Computed values

a-Si₃N₄ slab terminated by NH₂ (4.3 nm⁻²) and NH (4.3 nm⁻²), reaction Mo(CO)6 → MoC6O6(NH2)* (in which the surface's Si-N bond parts, with what it took from the surface in brackets) at a full inhibitor layer of HCOOH (bound by HCOOH + NH2* → CHO2* + NH3; 4.3 per nm²), 1.16 nm² surface unit cell by ωB97M-V//r²SCAN+rVV10 (remark: not checked against measurements; its edge-sharing tetrahedra may be unusually reactive; one patch of a glass that a learned potential made; the slab has a lower form) -> saddle-point energy relative to the isolated reactants 0.97 eV, activation barrier from the adsorbed state 1.59 eV, ΔE‡ shift of the TS level by the inhibitor (inhibited − uninhibited, best site on each) -0.19 eV, reaction energy with the products still adsorbed, referenced to the separated reactants -0.50 eV
amorphous Ta₂O₅ with 4.7×10¹⁴ OH/cm², reaction [C5H7O2]* + MoCl5 → Cl* + [C5H7O2]MoCl4* at a full inhibitor layer of acetylacetone (enol) (bound by Hacac + OH* → C5H7O2* + H2O; 3.1 per nm²), 1.27 nm² surface unit cell by rev-vdW-DF2//r²SCAN+rVV10 (remark: not checked against measurements; a higher saddle may lie on the way; an unconfirmed saddle; one patch of a glass that a learned potential made; the slab has a lower form) -> saddle-point energy relative to the isolated reactants 0.56 eV, activation barrier from the adsorbed state 1.41 eV
(100)-(2×1) Si₀.₅Ge₀.₅ with one Cl on each dimer atom, etch step (*Si)SiCl3 + Cl(g) → *Si• + SiCl4(g) (Cl• breaking the last Si-Si back bond; once the site has reacted with 2 Cl2), surface unit cell of 1.22 nm² by r²SCAN+rVV10 (remark: this method missed its lab check on barriers; includes the strain of a crowded layer; one random arrangement of the alloy; semilocal DFT tends to lower or remove radicals' barriers; without the halogen atom's spin-orbit coupling) -> ΔETS (relative to the separated reactants) 0.07 eV
amorphous Al₂O₃ with 7.2×10¹⁴ OH/cm², reaction O-H* + Hf(MeCp)2Me2 → O-Hf(MeCp)Me2* + MeCpH (Hf(MeCp)2Me2 = dimethylbis(methylcyclopentadienyl)hafnium), 2.22 nm² surface unit cell by HSE06-D3(BJ)//r²SCAN+rVV10 (remark: r2SCAN+rVV10 missed its lab check on barriers; one patch of a glass that a learned potential made; the slab has a lower form) -> saddle-point energy relative to the isolated reactants -0.26 eV
pristine W(110), reaction HfCp(NMe2)3 → C11H22HfN3* + H* (by C-H scission; HfCp(NMe2)3 = (cyclopentadienyl)tris(dimethylamido)hafnium) at a full inhibitor layer of benzotriazole (bound by benzotriazole → C6H5N3*; 2.0 per nm²), less one molecule per cell,, 1.48 nm² surface unit cell by optB88-vdW//r²SCAN+rVV10 (remark: not checked against measurements) -> saddle-point energy relative to the isolated reactants -1.05 eV, activation barrier from the adsorbed state 0.95 eV, ΔE‡ shift of the TS level by the inhibitor (inhibited − uninhibited, best site on each) 1.47 eV, reaction energy with the products still adsorbed, referenced to the separated reactants -2.15 eV
pristine Ru(0001), reaction [C5H7O2]* + Ru(cymene)(chd) → [C5H7O2]Ru(cymene)* + chd (Ru(cymene)(chd) = (1,3-cyclohexadiene)(p-cymene)ruthenium) at a full inhibitor layer of acetylacetone (enol) (bound by Hacac → C5H7O2* + ½ H2; 2.5 per nm²), 1.57 nm² surface unit cell by optB88-vdW//r²SCAN+rVV10 (remark: not checked against measurements; from a constrained structure, not a true saddle; the products lie above the transition state) -> saddle-point energy relative to the isolated reactants 1.13 eV
pristine Mo(110), reaction [C4H9S]* + MoOF4 → F* + [C4H9S]MoOF3* at a full inhibitor layer of butanethiol (bound by BuSH → C4H9S* + ½ H2; 5.9 per nm²), 1.54 nm² surface unit cell by rev-vdW-DF2//r²SCAN+rVV10 (remark: not checked against measurements; from a constrained structure, not a true saddle; the top may be a constrained point on the way into the layer) -> saddle-point energy relative to the isolated reactants 0.41 eV
dried amorphous SiO2, with strained, exposed Si and 1.4 free OH per nm², reaction O-H* + Ru(tmm)(CO)3 → O-Ru(CO)3(tmm·H)* (Ru(tmm)(CO)3 = tricarbonyl(trimethylenemethane)ruthenium) at a full inhibitor layer of aniline (bound by aniline → C6H6N* + H*; 1.4 per nm²), 1.45 nm² cell by r²SCAN+rVV10 (remark: not checked against measurements; a higher saddle may lie on the way; an unconfirmed saddle; one patch of a glass that a learned potential made; the slab has a lower form) -> saddle-point energy relative to the isolated reactants 0.50 eV, activation barrier from the adsorbed state 1.17 eV, ΔE‡ shift of the TS level by the inhibitor (inhibited − uninhibited, best site on each) 0.29 eV
amorphous TiO₂ with 4.1×10¹⁴ OH/cm², reaction O-H* + MoO2Cl2 → O-MoO2Cl* + HCl at a full inhibitor layer of bis(dimethylamino)dimethylsilane (bound by SiMe2(NMe2)2 + H* → SiC4H12N* + C2H7N; 2.0 per nm²), less one molecule per cell,, 1.46 nm² surface unit cell by r²SCAN+rVV10 (remark: not checked against measurements; one patch of a glass that a learned potential made) -> saddle-point energy relative to the isolated reactants -0.20 eV, activation barrier from the adsorbed state 0.86 eV, ΔE‡ shift of the TS level by the inhibitor (inhibited − uninhibited, best site on each) 0.67 eV, reaction energy with the products still adsorbed, referenced to the separated reactants -0.78 eV, reaction energy to the fully separated products, referenced to the separated reactants -0.37 eV
pristine C54-TiSi₂(001), reaction Mo(MeCp)(CO)2(NO) → O* + C8H7MoNO2* (Mo(MeCp)(CO)2(NO) = dicarbonyl(methylcyclopentadienyl)(nitrosyl)molybdenum), 1.57 nm² surface unit cell by RPBE//r²SCAN+rVV10 (remark: r2SCAN+rVV10 missed its lab check on barriers; other bonds change too; the slab has a lower form) -> saddle-point energy relative to the isolated reactants -1.43 eV
pristine (100) surface of TiN, reaction [C2H3O2]* + Mo(NtBu)2(NMe2)2 → NMe2* + [C2H3O2]Mo(NtBu)2(NMe2)* (Mo(NtBu)2(NMe2)2 = bis(tert-butylimido)bis(dimethylamido)molybdenum) at a full inhibitor layer of acetic acid (bound by AcOH → C2H3O2* + ½ H2; 5.6 per nm²), less one molecule per cell,, 1.78 nm² surface unit cell by optB88-vdW//r²SCAN+rVV10 (remark: not checked against measurements; other bonds change too) -> saddle-point energy relative to the isolated reactants 0.80 eV, activation barrier from the adsorbed state 2.19 eV, reaction energy with the products still adsorbed, referenced to the separated reactants -0.37 eV
glassy HfO₂, reaction Hf-O + NH3 → Hf-NH2 + H-O of one molecule with one Hf-O bond, at one representative 2.2 Å Hf–O bond, attacked Hf coordinated by 6 O, leaving O by 4 Hf at 99°, 102° and 105° to that bond by rev-vdW-DF2 on r²SCAN+rVV10 geometries (remark: barely checked against measurements; a learned potential made the glass; other bonds change too; probably about 0.2 eV too low, to judge by coupled cluster on molecules; the search is unsure in glasses with a metal; the attacked bond doesn't fully break) -> saddle-point energy (isolated molecule + pristine glass taken as zero) 2.52 eV
wurtzite CoO(0001) with 5.7 bridging OH per nm² (a model of cobalt's native oxide), reaction O-H* + HfCl4 → O-HfCl3* + HCl at a full inhibitor layer of butanethiol (bound by BuSH + OH* → C4H9S* + H2O; 5.7 per nm²), less one molecule per cell,, 1.40 nm² cell by r²SCAN+rVV10 (remark: not checked against measurements; from a constrained structure, not a true saddle; the top may be a constrained point on the way into the layer) -> saddle-point energy relative to the isolated reactants 0.12 eV, ΔE‡ shift of the TS level by the inhibitor (inhibited − uninhibited, best site on each) 2.63 eV
amorphous MoO₃ with 4.1 OH/nm² (model of the native oxide on Mo), reaction O-H* + Hf(NMe2)4 → O-Hf(NMe2)3* + HNMe2 (Hf(NMe2)4 = tetrakis(dimethylamido)hafnium) at a full inhibitor layer of aniline (bound by aniline + OH* → C6H6N* + H2O; 2.7 per nm²), 1.46 nm² surface unit cell by HSE06-D3(BJ)//r²SCAN+rVV10 (remark: not checked against measurements; a structure isn't fully relaxed; from a constrained structure, not a true saddle; its electronic state is in doubt; one patch of a glass that a learned potential made) -> saddle-point energy relative to the isolated reactants -0.47 eV, activation barrier from the adsorbed state 1.50 eV
amorphous SiOCN with 11% H (modelled as Si40O40N18C10H14), reaction Si-C + NH3 → Si-NH2 + H-C of one molecule with one Si-C bond, at one 1.89 Å bond picked for a low transition state, with the attacked Si bonded to 2 O, 1 N and 1 C, and the leaving C to 2 H and 2 Si at angles of 101°, 111° and 118° to the bond by r²SCAN+rVV10 (remark: barely checked against measurements; the glass is a bond-switching model; probably about 0.2 eV too low, to judge by coupled cluster on molecules) -> saddle-point energy (isolated molecule + pristine glass taken as zero) 1.06 eV, activation energy relative to the molecule's lowest-energy state next to the bond 1.25 eV
amorphous InGaZnO₄ with 6.9×10¹⁴ OH/cm², reaction [C4H9S]* + Ru(EtCp)2 → EtCp* + [C4H9S]Ru(EtCp) (Ru(EtCp)2 = bis(ethylcyclopentadienyl)ruthenium) at a full inhibitor layer of butanethiol (bound by BuSH + OH* → C4H9S* + H2O; 5.2 per nm²), less one molecule per cell,, 1.16 nm² surface unit cell by optB88-vdW//r²SCAN+rVV10 (remark: not checked against measurements; a lower path may exist; from a constrained structure, not a true saddle; one patch of a glass that a learned potential made; the slab has a lower form) -> saddle-point energy relative to the isolated reactants 3.44 eV, activation barrier from the adsorbed state 4.42 eV
hydroxylated m-ZrO₂(1̄11) with 4.5 bridging OH/nm², reaction O-H* + MoCp2H2 → O-MoH(C5H5)2* + H2 (MoCp2H2 = bis(cyclopentadienyl)dihydridomolybdenum), 1.33 nm² surface unit cell by rev-vdW-DF2//r²SCAN+rVV10 (remark: r2SCAN+rVV10 missed its lab check on barriers) -> saddle-point energy relative to the isolated reactants 1.03 eV
hydrogenated amorphous carbon (a-C:H) with 36% H (modelled as C96H54), reaction C=C + H2O → C(OH)-CH of one molecule with one C=C bond, at one 1.37 Å bond picked for a low product, with the attacked C bonded to 1 H and 2 C, and the double bond's other C to 3 C at angles of 108° and 127° to the bond by rev-vdW-DF2 on r²SCAN+rVV10 geometries (remark: barely checked against measurements; the glass is a bond-switching model; probably about 0.2 eV too low, to judge by coupled cluster on molecules) -> saddle-point energy (isolated molecule + pristine glass taken as zero) 2.30 eV, activation energy relative to the molecule's lowest-energy state next to the bond 2.66 eV
pristine Cu(111), reaction [C5H7O2]* + AlMe2(OiPr) → Me* + [C5H7O2]AlMe(OiPr)* (AlMe2(OiPr) = isopropoxodimethylaluminium) at a full inhibitor layer of acetylacetone (enol) (bound by Hacac → C5H7O2* + ½ H2; 2.7 per nm²), 1.48 nm² surface unit cell by optB88-vdW//r²SCAN+rVV10 (remark: not checked against measurements; from a constrained structure, not a true saddle) -> saddle-point energy relative to the isolated reactants -1.33 eV, activation barrier from the adsorbed state 0.07 eV
bridged organosilica glass (SiCOH) with 25% CH₂ and 75% O bridges (simulated as Si₃₂C₁₆O₄₈H₃₂), reaction Si-C + H2 → Si-H + H-C of one molecule with one Si-C bond, for one representative 1.87 Å Si–C bond, attacked Si coordinated by 1 O and 3 C, leaving C by 2 H and 2 Si, at 109°, 110° and 116° to the breaking bond by PBE0-D3(BJ) on r²SCAN+rVV10 geometries (remark: barely checked against measurements; the glass is a bond-switching model; other bonds change too; probably about 0.2 eV too low, to judge by coupled cluster on molecules) -> saddle-point energy (isolated molecule + pristine glass taken as zero) 3.02 eV, activation energy relative to the molecule's lowest-energy state next to the bond 3.12 eV
glassy HfAl₂O₅, reaction Al-O + NH3 → Al-NH2 + H-O of one molecule with one Al-O bond, lowest located in a site search for this bond type by r²SCAN+rVV10 (remark: barely checked against measurements; a learned potential made the glass; probably about 0.2 eV too low, to judge by coupled cluster on molecules; the search is unsure in glasses with a metal; includes a lasting rearrangement of the glass) -> saddle-point energy (isolated molecule + pristine glass taken as zero) 0.57 eV
amorphous sp²-bonded BN, reaction B-N + H2 → B-H + H-N of one molecule with one B-N bond, mean over 3 typical bonds by PBE0-D3(BJ) on r²SCAN+rVV10 geometries (remark: barely checked against measurements; the glass is a bond-switching model; probably about 0.2 eV too low, to judge by coupled cluster on molecules; at some sites the attacked bond doesn't fully break) -> saddle-point energy (isolated molecule + pristine glass taken as zero) 1.82 eV, activation energy relative to the molecule's lowest-energy state next to the bond 1.52 eV
glassy Si₄O₅N₂, reaction Si-O + H2O → Si-OH + H-O of one molecule with one Si-O bond, lowest located in a site search for this bond type by r²SCAN on r²SCAN+rVV10 geometries (remark: barely checked against measurements; a learned potential made the glass; probably about 0.2 eV too low, to judge by coupled cluster on molecules) -> saddle-point energy (isolated molecule + pristine glass taken as zero) 0.17 eV
pristine Co(0001), reaction [C5H7O2]* + Ru(tmm)(CO)3 → [C5H7O2]Ru(tmm)(CO)2* + CO (Ru(tmm)(CO)3 = tricarbonyl(trimethylenemethane)ruthenium) at a full inhibitor layer of acetylacetone (enol) (bound by Hacac → C5H7O2* + ½ H2; 2.7 per nm²), 1.47 nm² surface unit cell by rev-vdW-DF2//r²SCAN+rVV10 (remark: not checked against measurements; an unconfirmed saddle) -> saddle-point energy relative to the isolated reactants 1.76 eV, activation barrier from the adsorbed state 2.20 eV